## clean RuAl(110) surface, In atom (in CH3In; bonded to C, and to 2 Ru and 2 Al of the surface) of reacted InMe3 (split into CH3In (on Al and Ru) and 2 × CH3 (on Al and Ru)), surface concentration Γ = 1.00 nm⁻²
PBEsol ΔSCF on r²SCAN+rVV10 geometries results
remark: its lab check passed, but had no case like this; its calibration, in a metal, may not carry over; other products may be lower
core-level In 3d5/2 binding energy (from the Fermi level, calibrated to one measured line): 443.81 eV

## 4H-SiC, nitrogen on the carbon site adjacent to the fluorine interstitial, 4H polytype, charge 0, on the C site with 4 Si at 1.89 Å, atom: N with 4 Si at 1.82 to 2.02 Å and 1 F at 2.21 Å, part of the defect
PBEsol ΔSCF on r²SCAN geometries results
remark: such values missed their lab check
core-level N 1s binding-energy shift (relative to N on C's site at charge +1): -0.92 eV

## cyclo[CH2CH2CHCHCH]/Al3Ti(110) adsorption system (Al-terminated surface)
rev-vdW-DF2 results
remark: this method missed its lab check
formation energy (against CH4(g) and H2(g)): 4.65 eV

## *CHCHCHCHCHCH → *CHCHCHCHCHC + *H over Co(0001)
harmonic transition-state theory on RPBE//rev-vdW-DF2 results
log10 of the forward rate constant in s⁻¹ (200 °C): 8.6
log10 of the forward rate constant in s⁻¹ (300 °C): 9.4
log10 of the forward rate constant in s⁻¹ (400 °C): 10.0
log10 of the backward rate constant in s⁻¹ (300 °C, per site at unit coverages): 8.9

## HNMe2 adsorbed on TiN(111), with a full layer of O in the places of the next N, and H on one O in three, intact molecule, surface coverage 1.08 nm^-2
r²SCAN+rVV10 results
remark: an idealized termination; at best metastable, as a reacted form is lower in r2SCAN+rVV10
deformation energy of the surface: 0.70 eV
deformation energy of the adsorbate: 0.04 eV
interaction energy of the deformed adsorbate and surface: -1.71 eV
nonlocal dispersion term of the adsorption energy: -0.27 eV

## zinc-blende AlAs, iron on the aluminum site
r²SCAN with HSE06 band edges results
remark: less sure for a partly filled d or f shell; this method missed its lab check
transition level above valence band (0/-1): 1.24 eV
transition level below conduction band (0/-1): 0.85 eV

## α-quartz SiO2 (space group P3_221, #154), aluminum on the silicon site adjacent to an oxygen vacancy, charge -1, atom: Si with 3 O at 1.66 to 1.67 Å and 1 Al at 2.51 Å, 1.4 Å from the defect
PBEsol ΔSCF on r²SCAN geometries results
remark: such values missed their lab check; the frozen core may make Si's shifts 10 to 20% too large
core-level Si 2p binding-energy shift (relative to the perfect crystal): -2.11 eV

## one Ge atom in Cu(110) (substitutional site, top surface layer)
r²SCAN+rVV10 on rescaled rev-vdW-DF2 geometries results
remark: the same calculation in rev-vdW-DF2 missed its lab check on pure metals
substitution energy (Ge taken from solid Ge, Cu returned to solid Cu): -0.83 eV
segregation energy (from the like site 3.7 Å deep, negative if this site is favored): -0.86 eV